[HISS] Ga dangling bond (backed by two As and one O) with an added Br near the Al2O3/cation-terminated In0.5Ga0.5As(001) interface, 0.4 Å into the In0.5Ga0.5As from interface 1, the upper cation-terminated (001) face of In0.5Ga0.5As against Al2O3 (remark: one site in one model; the site was built around H, so may be tight; a lower structure may be missing; not checked against measurements): binding energy of Br relative to a free Br atom (positive if bound), charge state 0 before and after binding = 3.42 eV, binding energy (BE) relative to gas-phase atomic Br (EF − E_VBM = 0 in In0.5Ga0.5As, positive means bound) = 2.41 eV, bromine binding energy referenced to the isolated atom (Fermi energy at the center of the In0.5Ga0.5As bandgap, positive if favorable) = 2.83 eV, Eb vs. free Br atom (EF = Ec of In0.5Ga0.5As, > 0 if bound) = 3.25 eV